Calculations on a scandium dopant on a titanium site in anatase (titanium(IV) oxide) (net spin 1 μB at charge 0 and 0 μB at charge -1) with r²SCAN (remark: the same atoms are lower as another defect; the host also self-traps holes; such energies were too low in their lab check) yield a vertical photoionization energy (hole release from charge 0) of 1.25 eV. Calculations on the titanium–vacancy pair moving on the scandium sublattice in C-type scandium(III) oxide (path: the lowest for long-range travel, charge -2) with HSE06 (remark: not checked against measurements) yield a migration barrier of 2.94 eV. With PBEsol ΔSCF on r²SCAN+rVV10 geometries, we obtain for a C atom (in C9H21O3Ti; bonded to H, O and 2 C; C-O 1.44 Å, C-C 1.51 to 1.52 Å; one of 2 alike) of the adsorbed product of the step O-H* + Ti(OiPr)4 → O-Ti(OiPr)3* + iPrOH on hydroxylated β-Ga2O3(010) surface with 5.8 terminal and 5.8 bridging OH groups per nm² (coverage 0.73 per nm²) (remark: its lab check passed, but had no case like this; the product may have lower forms) a core-level C 1s binding energy (from the vacuum level of the adsorbate-free surface, calibrated to one measured line) of 291.17 eV. With PW6B95-D3(BJ)//ωB97X-D3(BJ), we obtain for the product complex of the gas-phase ligand exchange Ti(N(CH3)2)2Cl2 + Al(CH3)3 → Ti(N(CH3)2)(CH3)Cl2 + Al(N(CH3)2)(CH3)2 (singlet) (remark: not checked against measurements) an enthalpy at 298 K relative to the separated reactants of -103.6 kJ/mol.